Computed values

DFT (PBEsol) predicts that V3 Zn2 in I4/mmm (uniaxial [110] strain of +1.5%) has a D(E) averaged from about 0.2 eV below to about 0.2 eV above EF of 0.741 states/eV per atom, a total energy per atom referenced to zero strain of -0.550 meV per atom and a uniaxial normal stress (compression negative) of -1.101 GPa.

DFT (PBEsol) gives Nb3 Si2 in P4/mbm (+1.6% biaxial strain parallel to (100), zero out-of-plane strain) a D(E) averaged from about 0.2 eV below to about 0.2 eV above EF of 0.700 states/eV per atom, a total energy per atom referenced to zero strain of 10.25 meV per atom and a ⟨σ∥⟩ (tension positive) of 6.939 GPa.